Simulation summary

Sc3ZrO (Cm), (11-1) surface; r²SCAN+rVV10; specific surface energy 1.67 J/m²
AuPd2 (C2/c, no. 15); r2SCAN meta-GGA; volume 15.8 Å³/atom
Al6Ba5O14 (Cmc21, no. 36); HSE06 hybrid DFT; computed electronic band gap 5.43 eV
PtSr4O6(11-20) surface (R-3c, no. 167); r²SCAN+rVV10; specific surface energy 1.09 J/m²